Calculated properties

r²SCAN+rVV10 gives P6/mmm ZrB₂ (10-11)/Pm-3m CoGa (110) a work of separation of 3.42 J/m², a shortest interfacial contact distance of 2.10 Å and a ΔΦ (ZrB₂ relative to CoGa) of -0.81 eV.

r²SCAN+rVV10 gives the Ta-terminated TaN (0001) (tungsten carbide structure)/Rh (001) interface (remark: this method failed its lab check) a work of separation of 7.03 J/m², a work of adhesion (capped at twice the metal surface energy) of 6.15 J/m² and a wetting angle of 0 degrees.

r²SCAN+rVV10 with HSE06 band edges predicts that a film of Pm-3m TmTl (100) on Cm AlGa₃N₄ (010) [wurtzite (11-20)] (remark: this method failed a lab check: a barrier's change between two metals on one substrate; 4f levels left out) has a ΦBn of 1.39 eV and a ΦBp of 2.34 eV.

r²SCAN+rVV10 gives the Ta-terminated TaN (0001) (ε-TaN structure)/NiAl (110) interface a work of separation of 5.07 J/m², a work of adhesion (capped at twice the metal surface energy) of 4.00 J/m², a wetting angle of 0 degrees and a vertical distance across the interface of 2.02 Å.